DFT results

- gaseous i-C3F7, name: heptafluoroisopropyl radical: PBE0-D3(BJ)//ωB97X-D3(BJ) adiabatic ionization energy 10.04 eV